Calculated properties

1. clean Mo(110) surface, C atom (bonded to H and 2 C, and to Mo of the surface; C-C 1.44 to 1.47 Å, C-surface Mo 2.15 Å) of intact adsorbed thiophene, coverage 0.89 per nm²: PBEsol ΔSCF on r²SCAN+rVV10 geometries (remark: its lab check passed, but had no case like this; at best metastable, as a reacted form is lower) C 1s core-level binding energy (CLBE, Fermi-level reference, aligned to one measured peak) 284.15 eV
2. (001) surface of θ (C2/m) Al2O3, with water at a chemical potential of -1.5 eV from a free molecule's energy at 0 K, lowest termination found: r²SCAN+rVV10 (remark: this method missed its lab check) surface energy 1.24 J/m²
3. antipolar orthorhombic (Pbca) ZrO2 doped with 6.25 cat.% Al, charge-compensated by oxygen vacancies on 1.56% of the O sites, clamped to the polar phase's (111) plane at 0% biaxial strain, in its own lowest orientation, one quasi-random Zr30Al2O63 cell: r²SCAN+rVV10 cell volume normalized per cation site 33.54 Å^3, mean in-plane stress (tensile positive) 2.2 GPa
4. restructured a-HfO2 with F after adsorption of 1.7 HF molecules per nm², removal of one surface atom as HfF4(g), 1.20 nm² cell: RPBE//r²SCAN+rVV10 (remark: not checked against measurements; a rebuilt layer, which a real surface needn't reach; an upper bound; one patch of a glass that a learned potential made) lowest-energy removal cost among the sites examined, any ligands taken off the surface 1.56 eV
5. bare Rh(111), Cl atom (bonded to Al, and to Rh of the surface) of intact adsorbed AlMeCl2, coverage 1.01 per nm²: RPBE ΔSCF on r²SCAN+rVV10 geometries (remark: its lab check passed, but had no case like this) Cl 2p3/2 core-level binding energy (CLBE, Fermi-level reference, aligned to one measured peak) 198.58 eV
6. zincblende GaAs, As vacancy (V_As), charge +2, spin 1/2, about C3v symmetry, nucleus: Ga with 4 As at 2.45 to 2.49 Å, 3.84 Å from the atom with the most spin, mean of 6 alike: PBEsol on HSE06 geometries (remark: this charge is never the stable one; the isotropic part lacks core polarization) Fermi contact term for ⁶⁹Ga 32.4 MHz, ⁶⁹Ga anisotropic hyperfine parameter b (A∥ = a + 2b) 1.43 MHz
7. gas-phase ion-pair formation e⁻ + BCl2(NHtBu) → BCl2⁻ + NHtBu⁺ (rearranged) + e⁻: r²SCAN-D4//ωB97X-D3(BJ) (remark: not checked against measurements) Eth (thermochemical, 0 K) 9.13 eV
8. single Mn adatom on free-standing monolayer h-BN with an H-terminated six-atom ring vacancy (6 rim atoms, one H each), where it lands, in a periodic sheet of 72 atoms: HSE06+rVV10 on r²SCAN+rVV10 geometries E_HOMO − E_vac (atom side) -4.71 eV, lowest unoccupied level relative to vacuum on the atom side -1.59 eV
9. clean W(110) surface, reaction [S]* + Ta(NMe2)5 → NMe2* + [S]Ta(NMe2)4* (Ta(NMe2)5 = pentakis(dimethylamido)tantalum) at a full inhibitor layer of butanethiol (bound by BuSH → C4H9* + S* + ½ H2; 2.7 per nm²), less one molecule per cell,, 1.48 nm² cell, gas at 10 Pa: transition-state theory on rev-vdW-DF2//r²SCAN+rVV10 (remark: not checked against measurements; from a constrained structure, not a true saddle; the product can fall back, so it assumes a further step that takes 1 s; the separated products may be too high; with estimated vibrations) log10(r_net / s⁻¹) per site at 150 °C, competing reactions neglected -17.2, log10(r_net / s⁻¹) per site at 250 °C, competing reactions neglected -17.4, log10(r_net / s⁻¹) per site at 350 °C, competing reactions neglected -17.5
10. Cu(111) (clean) vs. a-Ta2O5 (4.7 OH nm⁻²), initial uptake of HfCl4 after the inhibitor bis(dimethylamino)dimethylsilane (100 Pa; a full layer wherever it stays), precursor at 10 Pa: transition-state theory on optB88-vdW//r²SCAN+rVV10 (no better than guessing on published processes) (remark: r2SCAN+rVV10 missed its lab check on sticking probabilities; first steps on ideal surfaces, not a film's selectivity; one patch of a glass that a learned potential made; the limits are for a further step that takes 1 s or no time; the slab has a lower form; this approach missed its lab check on selectivity) lower limit of the common logarithm of the Cu(111)-to-Ta2O5 uptake-rate ratio at 150 °C 8.0, lower limit of the common logarithm of the Cu(111)-to-Ta2O5 uptake-rate ratio at 250 °C 4.5, upper limit of log10(R_Cu(111)/R_Ta2O5) for uptake at 150 °C 16.1, upper limit of log10(R_Cu(111)/R_Ta2O5) for uptake at 250 °C 14.1
11. gaseous GeH2MeCl⁺, doublet, cation of: chloro(methyl)germane: ωB97X-D3(BJ) distance between the central Ge atom and a coordinating H atom 1.519 Å, Ge–C separation 2.287 Å, Ge–Cl separation 2.074 Å, angle C-Ge-Cl 98 degrees, angle C-Ge-H 99 degrees, angle Cl-Ge-H 115 degrees
12. rearranged form of fluorinated rutile TiO2(110), with terminal F and bridging F, after replacing 1.7 O per nm² by 2 F each, 1.15 nm² cell: rev-vdW-DF2//r²SCAN+rVV10 (remark: a rebuilt layer, which a real surface needn't reach; sensitive to the slab's thickness) shift of the vacuum level from the unmodified surface, relative to the potential deep in the slab -0.01 eV